Calculated properties

We ran PBEsol+SOC on AlBPSb (P3m1, No. 156) and found that its effective mass of electrons is 0.26 m_e.